Simulation summary

We ran LAK on r2SCAN geometries on an O atom (bonded to 1 In, 1 Ga and 1 Zn; 3.81 Å from the defect) at an O vacancy (charge +2; the missing O was bonded to 3 In; nearest metals In at 2.5 Å, In at 2.6 Å, In at 3.0 Å, Zn at 3.2 Å and Zn at 3.4 Å) in amorphous In-Ga-Zn oxide (In:Ga:Zn = 3:1:2) (remark: such values missed their lab check; a learned potential made the glass) and found that its quadrupole coupling C_Q of ¹⁷O is 4.42 MHz.
We ran DFT (r2SCAN) on an O atom (bonded to 3 In and 1 Ga; 3.38 Å from the defect) at an O vacancy (charge +2; the missing O was bonded to 4 In; nearest metals In at 2.1 Å, In at 2.2 Å, In at 2.4 Å, In at 2.7 Å and In at 3.2 Å) in amorphous oxide of In and Ga in the atomic ratio 2:1 (remark: such values missed their lab check; a learned potential made the glass) and found that its quadrupole coupling C_Q of ¹⁷O is -1.65 MHz and its field-gradient asymmetry η is 0.70.
We ran DFT (r2SCAN) on an O atom (bonded to 1 Ga and 3 Zn; 2.73 Å from the defect) at an O vacancy holding one H (charge +1; as H on metal; the missing O was bonded to 1 Ga and 2 Zn; nearest metals Zn at 1.8 Å, Ga at 1.8 Å, Ga at 2.8 Å, Zn at 2.9 Å and Zn at 3.4 Å) in non-crystalline In–Ga–Zn oxide with [In]:[Ga]:[Zn] = 1:3:6 (remark: such values missed their lab check; a learned potential made the glass; the sign means little, as η is near 1) and found that its quadrupole coupling C_Q of ¹⁷O is 2.21 MHz and its field-gradient asymmetry η is 0.90.
When an O atom (bonded to 2 Ga and 1 Zn at 1.86 to 1.95 Å) in amorphous In-Ga-Zn oxide (In:Ga:Zn = 2:3:1) (defect-free, quenched sample 7) is calculated with r2SCAN with semicore states (remark: such values missed their lab check; a learned potential made the glass), the quadrupole coupling C_Q of ¹⁷O is 5.07 MHz.
When an O atom (bonded to 3 In; to 3 In and 1 Zn without the defect; 2.93 Å from the defect) at an O vacancy with one H 3.7 Å away (charge +1; as H on metal; the missing O was bonded to 3 In and 2 Zn; the metals nearest to the vacant site are Zn at 2.2 Å, In at 2.2 Å, In at 2.3 Å, In at 2.5 Å and Zn at 2.5 Å) in non-crystalline In–Ga–Zn oxide with [In]:[Ga]:[Zn] = 2:1:3 is calculated with DFT (r2SCAN) (remark: such values missed their lab check; a learned potential made the glass), the quadrupole coupling C_Q of ¹⁷O is 5.02 MHz and the field-gradient asymmetry η is 0.56.
We ran DFT (r2SCAN) on an O atom (bonded to 2 Ga and 2 Zn; 2.74 Å from the defect) at interstitial H (charge +1; as a hydroxyl; nearest metals Ga at 2.5 Å, Ga at 2.6 Å, Ga at 2.7 Å, Zn at 2.9 Å and Ga at 2.9 Å) in amorphous oxide of Ga and Zn in the atomic ratio 2:1 (remark: such values missed their lab check; a learned potential made the glass; includes a lasting rearrangement of the glass) and found that its quadrupole coupling C_Q of ¹⁷O is -4.50 MHz and its field-gradient asymmetry η is 0.27.
When an O atom (bonded to 1 In, 1 Ga and 2 Zn; 3.13 Å from the defect) at an O vacancy with one H 4.0 Å away (charge +1; as H on metal; the missing O was bonded to 1 In and 2 Zn; the metals nearest to the vacant site are Zn at 1.8 Å, In at 2.2 Å, Zn at 2.3 Å, In at 2.8 Å and Ga at 3.1 Å) in InGaZnO4 quenched into the amorphous state at 270 K ps⁻¹ is calculated with HSE06 on r2SCAN geometries (remark: such values missed their lab check; a learned potential made the glass; includes a lasting rearrangement of the glass), the quadrupole coupling C_Q of ¹⁷O is 4.03 MHz.
When an O atom (bonded to 2 In and 2 Ga; 2.45 Å from the defect) at interstitial H (charge -1; as H on metal; nearest metals In at 1.8 Å, In at 2.0 Å, Ga at 2.8 Å, Ga at 2.8 Å and In at 3.2 Å) in amorphous In-Ga oxide (In:Ga = 1:5) is calculated with DFT (r2SCAN) (remark: such values missed their lab check; a learned potential made the glass; usually not the lowest form at this charge; includes a lasting rearrangement of the glass), the quadrupole coupling C_Q of ¹⁷O is 4.54 MHz and the field-gradient asymmetry η is 0.50.
We ran LAK on r2SCAN geometries on an O atom (bonded to 1 Ga and 3 Zn at 1.85 to 2.29 Å) in amorphous Ga-Zn oxide (Ga:Zn = 1:5) (defect-free, quenched sample 6) (remark: such values missed their lab check; a learned potential made the glass) and found that its quadrupole coupling C_Q of ¹⁷O is 3.11 MHz.
We ran LAK on r2SCAN geometries on an O atom (bonded to 2 Ga and 1 Zn at 1.85 to 1.96 Å) in amorphous oxide of Ga and Zn in the atomic ratio 1:2 (undefected host, quenched structure no. 7) (remark: such values missed their lab check; a learned potential made the glass) and found that its quadrupole coupling C_Q of ¹⁷O is 4.88 MHz.
When an O atom (bonded to 4 In at 2.13 to 2.31 Å) in non-crystalline In–Ga–Zn oxide with [In]:[Ga]:[Zn] = 10:1:1 (undefected host, quenched structure no. 6) is calculated with LAK on r2SCAN geometries (remark: such values missed their lab check; a learned potential made the glass), the quadrupole coupling C_Q of ¹⁷O is -1.65 MHz.
When an O atom (bonded to 4 In; 3.37 Å from the defect) at interstitial H (charge -1; as a hydroxyl; nearest metals Ga at 2.4 Å, In at 2.6 Å, In at 2.7 Å, In at 2.8 Å and In at 2.9 Å) in amorphous oxide of In and Ga in the atomic ratio 3:1 is calculated with LAK on r2SCAN geometries (remark: such values missed their lab check; a learned potential made the glass; metals trap two of the electrons, and in HSE06 such forms are almost never as stable as charge +1; includes a lasting rearrangement of the glass), the quadrupole coupling C_Q of ¹⁷O is -2.14 MHz.
We ran HSE06 on r2SCAN geometries on an O atom (bonded to 2 In and 1 Ga; 2.79 Å from the defect) at an O vacancy holding one H (charge -1; as H on metal; the missing O was bonded to 2 In and 1 Ga; nearest metals Ga at 1.9 Å, In at 2.3 Å, In at 2.3 Å, In at 3.3 Å and In at 3.5 Å) in non-crystalline In–Ga–Zn oxide with [In]:[Ga]:[Zn] = 3:2:1 (remark: such values missed their lab check; a learned potential made the glass; it may ionize in a larger cell; metals trap two of the electrons, and in HSE06 such forms are almost never as stable as charge +1) and found that its quadrupole coupling C_Q of ¹⁷O is 4.94 MHz.
When an O atom (bonded to 2 In and 2 Zn; to 2 In and 1 Zn without the defect; 2.50 Å from the defect) at interstitial H (charge +1; as a hydroxyl; nearest metals Zn at 2.4 Å, Zn at 2.4 Å, Zn at 2.5 Å, Zn at 2.8 Å and Zn at 2.8 Å) in amorphous oxide of In and Zn in the atomic ratio 1:5 is calculated with LAK on r2SCAN geometries (remark: such values missed their lab check; a learned potential made the glass), the quadrupole coupling C_Q of ¹⁷O is -2.83 MHz.
When an O atom (bonded to 3 In and 1 Zn; 2.64 Å from the defect) at interstitial H (charge -1; as H on metal; nearest metals Zn at 1.6 Å, In at 1.8 Å, Zn at 2.4 Å, Zn at 2.9 Å and Zn at 3.1 Å) in amorphous oxide of In and Zn in the atomic ratio 1:2 is calculated with LAK on r2SCAN geometries (remark: such values missed their lab check; a learned potential made the glass; usually not the lowest form at this charge), the quadrupole coupling C_Q of ¹⁷O is 1.81 MHz.
We ran LAK on r2SCAN geometries on an O atom (bonded to 3 Ga; 3.06 Å from the defect) at interstitial H (charge +1; as a hydroxyl; nearest metals Ga at 2.5 Å, Ga at 2.5 Å, Zn at 2.9 Å, In at 3.0 Å and In at 4.0 Å) in non-crystalline In–Ga–Zn oxide with [In]:[Ga]:[Zn] = 1:2:1 (remark: such values missed their lab check; a learned potential made the glass; includes a lasting rearrangement of the glass) and found that its quadrupole coupling C_Q of ¹⁷O is 3.92 MHz.
When an O atom (bonded to 3 Ga; 2.38 Å from the defect) at an O vacancy holding one H (charge -1; as H on metal; the missing O was bonded to 3 Ga; nearest metals Ga at 1.5 Å, Ga at 1.7 Å, Ga at 2.0 Å, Ga at 3.1 Å and Ga at 3.3 Å) in Ga2O3 in the amorphous state is calculated with LAK on r2SCAN geometries (remark: such values missed their lab check; a learned potential made the glass; metals trap two of the electrons), the quadrupole coupling C_Q of ¹⁷O is 5.23 MHz.
We ran LAK on r2SCAN geometries on an O atom (bonded to 1 In, 2 Ga and 1 Zn at 1.96 to 2.16 Å) in amorphous In-Ga-Zn oxide (In:Ga:Zn = 1:3:2) (defect-free, quenched sample 8) (remark: such values missed their lab check; a learned potential made the glass) and found that its quadrupole coupling C_Q of ¹⁷O is -2.93 MHz.
When an O atom (bonded to 3 In; 2.17 Å from the defect) at interstitial H (charge +1; as a hydroxyl; nearest metals Zn at 2.4 Å, In at 2.7 Å, In at 2.8 Å, In at 3.0 Å and In at 3.5 Å) in amorphous oxide of In and Zn in the atomic ratio 5:1 is calculated with HSE06 on r2SCAN geometries (remark: such values missed their lab check; a learned potential made the glass), the quadrupole coupling C_Q of ¹⁷O is 5.23 MHz.
We ran LAK on r2SCAN geometries on an O atom (bonded to 4 In and 1 Zn at 2.13 to 2.50 Å) in amorphous In-Zn oxide (In:Zn = 2:1) (defect-free, quenched sample 4) (remark: such values missed their lab check; a learned potential made the glass) and found that its quadrupole coupling C_Q of ¹⁷O is -1.46 MHz.
We ran r2SCAN with semicore states on an O atom (bonded to 3 Ga at 1.86 to 1.96 Å) in amorphous Ga-Zn oxide (Ga:Zn = 5:1) (defect-free, quenched sample 7) (remark: such values missed their lab check; a learned potential made the glass) and found that its quadrupole coupling C_Q of ¹⁷O is 6.98 MHz.
When an O atom (bonded to 3 Ga; 2.77 Å from the defect) at interstitial H (charge -1; as H on metal; nearest metals Ga at 1.6 Å, In at 2.5 Å, Ga at 2.7 Å, Ga at 2.8 Å and In at 3.5 Å) in amorphous In-Ga oxide (In:Ga = 1:2) is calculated with LAK on r2SCAN geometries (remark: such values missed their lab check; a learned potential made the glass; usually not the lowest form at this charge; includes a lasting rearrangement of the glass), the quadrupole coupling C_Q of ¹⁷O is 4.72 MHz.
We ran LAK on r2SCAN geometries on an O atom (bonded to 2 In and 1 Ga at 1.85 to 2.17 Å) in non-crystalline In–Ga–Zn oxide with [In]:[Ga]:[Zn] = 1:4:1 (undefected host, quenched structure no. 6) (remark: such values missed their lab check; a learned potential made the glass) and found that its quadrupole coupling C_Q of ¹⁷O is 4.74 MHz.
When an O atom (bonded to 2 In and 1 Ga; 3.33 Å from the defect) at an O vacancy holding one H (charge +1; as H on metal; the missing O was bonded to 1 In and 2 Ga; nearest metals Ga at 1.6 Å, In at 2.1 Å, Ga at 2.1 Å, In at 3.5 Å and Ga at 3.7 Å) in amorphous In-Ga oxide (In:Ga = 1:1) is calculated with HSE06 on r2SCAN geometries (remark: such values missed their lab check; a learned potential made the glass), the quadrupole coupling C_Q of ¹⁷O is 4.00 MHz.